We ran HSE06 on r2SCAN geometries on Se-doped InGaZnO4 (R3m, 2.78% of O sites substituted, 1.4×10²¹ cm⁻³) (crystal with Ga and Zn in separate layers, periodic array of neutral dopants, site beside 1 Ga and 3 Zn, at the undoped r2SCAN lattice, site symmetry m, no spin-orbit coupling) (remark: not checked against measurements; another form is close in energy, and other methods may prefer it; the valence band edge is ill-defined) and found that its calculated mean energy of the Se p level in the gap (above the valence band edge) is 0.64 eV, its calculated bottom of the Se p level in the gap (above the valence band edge) is 0.53 eV, its calculated top of the Se p level in the gap (above the valence band edge) is 0.76 eV, its electron filling of the selenium p level in the bandgap is 100 % and its share on Se of the Se p level in the gap is 37 %.
We ran LAK on r2SCAN geometries on ZnO (space group P63mc) doped with 2.6×10²¹ cm⁻³ Se (6.25% of the O sublattice) (neutral dopants on a regular lattice, r2SCAN cell of the dopant-free crystal, SOC off) (remark: not checked against measurements; the valence band edge is ill-defined) and found that its calculated mean energy of the Se p level in the gap (above the valence band edge) is 0.24 eV, its calculated bottom of the Se p level in the gap (above the valence band edge) is -0.11 eV, its calculated top of the Se p level in the gap (above the valence band edge) is 0.64 eV, its electron filling of the selenium p level in the bandgap is 100 % and its share on Se of the Se p level in the gap is 29 %.
When Se-doped InGaZnO4 (R3m, 6.25% of O sites substituted, 3.1×10²¹ cm⁻³) (crystal with Ga and Zn in separate layers, periodic array of neutral dopants, site beside 1 Ga and 3 Zn, at the undoped r2SCAN lattice, site symmetry 3m, no spin-orbit coupling) is calculated with LAK on r2SCAN geometries (remark: not checked against measurements; another form is close in energy, and other methods may prefer it; the valence band edge is ill-defined), the calculated mean energy of the Se p level in the gap (above the valence band edge) is 0.17 eV, the calculated bottom of the Se p level in the gap (above the valence band edge) is -0.33 eV, the calculated top of the Se p level in the gap (above the valence band edge) is 0.65 eV, the electron filling of the selenium p level in the bandgap is 100 % and the share on Se of the Se p level in the gap is 30 %.